We ran ωB97M-V//r²SCAN+rVV10 with a CCSD(T) cluster correction on the reaction BH3(g) + H* → BH2* + H2(g) (exchange with a surface group; the two bonds swap partners) at a surface Si atom on H-covered Si(001)-2×1, with one C atom just under the site (2.36 nm² cell) (remark: not checked against measurements; a barrierless path may exist; a higher saddle may lie on the way; the saddle covers only a later part of the step; the saddle covers only part of the step; the saddle may be that of another motion) and found that its reverse barrier (from the adsorbed products) is 0.07 eV.

When NH3* on p-cymene-precovered Ru(10-15) (0.6 cymene/nm²) (1.69 nm² cell, cymene: p-cymene) is calculated with optB88-vdW//rev-vdW-DF2 (remark: the same calculation in rev-vdW-DF2 missed its lab check on clean surfaces; the search may have missed a lower arrangement of the layer; the clean surface's cell may differ in width), the change in adsorption energy from the clean surface (positive if weaker) is 0.12 eV.

When an ordered monolayer of the silanetriol C6H8O3Si (O-H* + R-Si(OH)3 → O-Si(OH)2R* + H2O, R = phenyl) on hydroxylated wurtzite ZnO(0001), with 5.6 bridging OH per nm² (3.7 molecules per nm², 2 per cell) is calculated with rev-vdW-DF2 (remark: the polar slab has an unscreened field; the silanes aren't cross-linked; protons moved, so the layer isn't quite the equation's product; includes a rearrangement of the surface), the mean number of bonds to the surface is 2.5 per molecule, the mean bond length from the molecule's Si to the surface's O is 1.62 Å and the mean bond length from the molecule's O to the surface's Zn is 2.05 Å.

When substitutional chromium on the silicon site in sinoite (disilicon dinitride oxide) (charge -2, spin 2, about C1 symmetry, nucleus: Cr with 1 O at 1.90 Å and 3 N at 1.97 to 2.10 Å, part of the defect and with the most spin) is calculated with DD-PBE0 on HSE06 geometries, the net spin on the atom (in its Voronoi cell) is 3.633 electrons.

When the reactant adduct in the vapor-phase protolysis step W(OH)2Cl3 + H2O → W(OH)3Cl2 + HCl (doublet) is calculated with ωB97X-D3(BJ), the H-Cl distance (bond that the reaction forms) is 2.72 Å and the H-Cl Mayer bond order (bond that the reaction forms) is 0.02.

When the recoil ejection of Al from the surface of pristine Al(111) after an uptake of 29.0 H atoms nm⁻² (kick along the outward normal to the Al atom, which has 6 Al-H and 1 Al-Al bonds to the surface and lies 1.93 Å below the highest atom, 0.83 nm² cell at 0 K) is calculated with r2SCAN (remark: this method missed its lab check on differences between elements' cohesive energies), the frozen-atom removal energy (to take neutral Al far away with every atom frozen) is 7.53 eV.

We ran HSE06 ΔSCF on r²SCAN+rVV10 geometries on a surface Hf atom (bonded to 6 O, and to N of the adsorbate; 1.1 Å below the adsorbate-free surface's top heavy atom) beside intact adsorbed aniline on hydroxylated m-HfO2(001) at a bridging OH coverage of 7.6 nm⁻² (coverage 0.95 per nm²) (remark: its lab check passed, but had no case like this; its calibration, in a metal, may not carry over; less sure for a transition metal in a compound) and found that its core-level Hf 4f7/2 binding energy (from the vacuum level of the adsorbate-free surface, calibrated to one measured line) is 21.26 eV.

We ran r²SCAN ΔSCF on r²SCAN+rVV10 geometries on a surface O atom (bonded to 4 La; 0.9 Å below the adsorbate-free surface's top heavy atom; one of 3 alike) beside reacted hexafluorobutadiene (split into 3 × F (on La) and C4F3 (on La and O)) on unfunctionalized (0001) face of hexagonal La2O3 (coverage 0.83 per nm²) (remark: its lab check passed, but had no case like this; the substrate's O line converged slowly; other products may be lower) and found that its initial-state part of the O 1s shift (relative to the substrate's own line) is -0.11 eV.

When the band of the rock of CH3 bonded to C (mixed with the C-C stretch of CH3 bonded to C; the 3rd highest in wavenumber of 4 such; 2 modes per cell) at the reacting site before the step O-AlMe(OiPr)* + H2O → O-Al(OH)(OiPr)* + CH4 (earlier: AlMe2(OiPr) monomer binds at O-H and loses Me as CH4) on amorphous InGaZnO4 with 6.9 OH per nm² (1.2 nm² cell) is calculated with r²SCAN+rVV10 (remark: such values missed their lab check in r2SCAN+rVV10; one small patch, and a learned potential made the glass), the harmonic wavenumber (intensity-weighted mean) is 943 cm-1 and the harmonic wavenumber with D in place of H is 713 cm-1.

We ran PBEsol at r²SCAN's lattice on a hydrogen interstitial defect paired with a vacant phosphorus site in indium phosphide (charge 0, C2v symmetry, local vibrational mode: the highest of 3, an asymmetric In-H-In stretch) (remark: the cell may be too small; may depend on the cell's size and k-points; rough, as the stretch pulls hard on its neighbours) and found that its harmonic wavenumber is 914 cm-1.

We ran DD-PBE0 on HSE06 geometries on substitutional lanthanum on the zirconium site paired with substitutional fluorine on the oxygen site in baddeleyite (zirconia) (charge +1, spin 1/2, on the O site with 3 Zr at a mean 2.09 Å, about C1 symmetry, nucleus: Zr with 7 O at 2.03 to 2.32 Å, 3.95 Å from the atom with the most spin) (remark: a lower, rearranged state exists; the isotropic part lacks core polarization) and found that its axial ⁹¹Zr hyperfine coupling b (A∥ = a + 2b) is -3.89 MHz.

When Hf0.5Zr0.5O2:(Sc,Mo) in the polar Pca2₁ phase, on 12.5% and 6.25% of cation sites respectively (stress-free, one quasi-random Hf13Zr13Sc4Mo2O64 cell, uniform polarization reversal with the polar and spacer layers swapping roles) is calculated with PBEsol (remark: not checked against measurements), the energy of the reversed state relative to the start, with the dopants left in place is 0.6 meV per formula unit and the spontaneous polarization (half the charge switched along c) is 48.9 μC/cm².

We ran HSE06 on a gold interstitial defect in ordered Mg0.5Zn0.5O (space group Pmc2_1, no. 26) (an ordered alloy) (remark: a lower state may be missing; spin-orbit coupling matters here, and is left out; less sure for a partly filled d or f shell; a charge may not be stable; the host's gap may be too narrow; this method missed its lab check) and found that its transition level above valence band (+2/+1) is 0.30 eV and its transition level below conduction band (+2/+1) is 3.57 eV.

We ran harmonic transition-state theory on rev-vdW-DF2 on N transfer from adsorbed HfNI3 to the Hf/N-terminated HfN(100) surface to give HfI3* and N* (remark: this method missed its lab check on barriers; further bonds break past the saddle) and found that its log10 of the forward rate constant in s⁻¹ (200 °C) is -22.8, its log10 of the forward rate constant in s⁻¹ (300 °C) is -16.6, its log10 of the forward rate constant in s⁻¹ (400 °C) is -12.2 and its log10 of the backward rate constant in s⁻¹ (300 °C, per site at unit coverages) is 8.2.

We ran r²SCAN+rVV10 on N(SiH3)3 on a clean Ni(111) surface (coverage 1.20 per nm², reacted: split into Si3NH6 (on Ni) and 3 × H (on Ni), 3 Si-H bonds opened) (remark: this method missed its lab check; other products may be lower) and found that its reactive adsorption energy from the gas (negative if exothermic) is -5.12 eV.

We ran LC-ωPBE-D3(BJ)/SMD//B3LYP-D4 on the aqueous oxidation of the Si-P bond of Si(OH)3-PH2 (a cluster model of phosphorus-doped silicon) by HO2⁻ (3 further explicit waters, etchant at 1 mol/L, multistep oxidation) (remark: this method missed its lab check) and found that its Gibbs energy of the reactant complex relative to the separated reactants (25 °C) is -19.1 kJ/mol, its Gibbs energy of the first transition state relative to the separated reactants (Si-O forms, 25 °C) is 25.5 kJ/mol, its Gibbs energy of the first intermediate relative to the separated reactants (adduct, 25 °C) is 8.5 kJ/mol, its Gibbs energy of the second transition state relative to the separated reactants (Si-P breaks, 25 °C) is 29.2 kJ/mol, its Gibbs energy of the second intermediate relative to the separated reactants (with the bond broken and a new group on the center, 25 °C) is -5.9 kJ/mol and its Gibbs energy of the third transition state relative to the separated reactants (P-O forms and O-O breaks, 25 °C) is 64.1 kJ/mol.

We ran PBEsol on r²SCAN geometries on amorphous HfAl2O5 with one added W atom (charge +5, Fermi level at mid-gap, mean over cells' lowest sites) (remark: not checked against measurements; a learned potential made the glass) and found that its solution energy (against bulk W) is 3.05 eV and its solution energy (against a free W atom) is -6.10 eV.

When the band of the skeletal bend at C bonded to three C and Ru (2 modes per cell) at the reacting site after the step Ru(dmbd)(CO)3 → Ru(dmbd)(CO)2* + CO (dmbd = 2,3-dimethylbutadiene) on β-Si3N4(0001) functionalized with NH2 at 6.0/nm² and NH at 6.0/nm² (1.5 nm² cell) is calculated with r²SCAN+rVV10 (remark: not checked against measurements; the product may have lower forms), the infrared intensity (per cell, field normal to the surface) is 0.5 km/mol.

We ran HSE06 on r²SCAN+rVV10 geometries on Hf0.5Zr0.5O2 (polar orthorhombic Pca2₁) doped with Ba on 3.12% of the cation sublattice and charge-balanced by vacancies on 1.56% of O sites ((001) film at -2% biaxial strain, one quasi-random Zr16Hf15BaO63 cell, uniform polarization reversal with oxygen crossing the cation planes, through Pbcm) and found that its calculated band gap (at the transition state) is 5.19 eV.

We ran r²SCAN on HSE06 geometries on substitutional yttrium on the aluminum site paired with substitutional carbon on the oxygen site in corundum (alumina) (charge -1, spin 1/2, about C1 symmetry, nucleus: Al with 5 O at 1.85 to 2.04 Å and 1 C at 1.91 Å, 1.91 Å from the atom with the most spin) (remark: the isotropic part lacks core polarization) and found that its isotropic ²⁷Al hyperfine coupling a is -42.6 MHz and its axial ²⁷Al hyperfine coupling b (A∥ = a + 2b) is 2.45 MHz.

We ran r²SCAN on r²SCAN+rVV10 geometries on HfS2 (P-3m1) with Nb on 4.17% of the Hf sites (6.2×10²⁰ cm⁻³) (bulk layered crystal, periodic array of neutral dopants, at the undoped r2SCAN+rVV10 lattice, site symmetry 2/m, no spin-orbit coupling) (remark: not checked against measurements; another form is close in energy, and other methods may prefer it) and found that its shift of the valence band edge on doping (aligned at the host's cores) is -0.006 eV, its spectral weight kept by the valence band edge is 100 %, its share of the valence band edge on Nb is 0.1 %, its spin splitting of the valence band edge (minority minus majority) is 0.003 eV, its shift of the conduction band edge on doping (aligned at the host's cores) is -0.114 eV and its spectral weight kept by the conduction band edge is 52 %.

We ran LDA on a ZrSSe (S-Zr-Se from the bottom) on SnSe2 bilayer in AbC BcA stacking (sites lettered from the bottom, anions in capitals, strained to a common lattice) (remark: not checked against measurements) and found that its valence band maximum relative to the vacuum above is -5.969 eV and its conduction band minimum relative to the vacuum above is -5.592 eV.

When sulfur-doped InSb (F-43m) with a dopant concentration of 9.0×10²⁰ atoms/cm³ (6.25% of the antimony replaced) (periodic array of neutral dopants, at the undoped r2SCAN+rVV10 lattice, no spin-orbit coupling) is calculated with LAK on r²SCAN geometries (remark: not checked against measurements), the dopant scattering potential for electrons (rms matrix element times cell volume, between states 0.96 Å⁻¹ apart and 0.72 eV from the band edge) is 100 eV Å³.

When a Zn atom (bonded to 4 O; 3.36 Å from the defect) at interstitial H (charge +1; as a hydroxyl; nearest metals Ga at 2.2 Å, Ga at 2.4 Å, Zn at 2.5 Å, In at 3.0 Å and In at 3.0 Å) in amorphous 3:2:1 indium-gallium-zinc oxide is calculated with LAK on r²SCAN geometries (remark: such values missed their lab check; a learned potential made the glass), the quadrupole coupling C_Q of ⁶⁷Zn is -20.6 MHz.